Calculated properties

the reaction SiHCl3* → SiCl3* + H* on Si-terminated C54-TiSi2(111) precovered with 10.3 Cl per nm², 1.36 nm² cell
functional: RPBE//rev-vdW-DF2
remark: the layer has a lower arrangement that the search missed; the barrier may be too high, as the path starts above the reactants' lowest state; the surface itself rearranges; counts from the reactant's rearranged layer; the top may be too high, as its layer is in a higher form than the reactant's; may include a further rebuilding of the surface; a lower path, on which other bonds change too, may exist; the clean surface's value is doubtful
energy of the transition state less that on the clean surface, both relative to the gas: 1.58 eV

glassy Na2Si2O5, reaction Na-O + H2 → Na-H + H-O of one molecule with one Na-O bond, at one 2.34 Å bond picked for a low transition state and for a low product, with the attacked Na bonded to 4 O, and the leaving O to 1 Si and 3 Na at angles of 101°, 104° and 135° to the bond
functional: PBE0-D3(BJ) on r²SCAN+rVV10 geometries
remark: a learned potential made the glass; the attacked bond doesn't fully break
calculated gap of the cell at Γ (at the transition state): 5.55 eV
calculated gap of the cell at Γ (in the product): 5.33 eV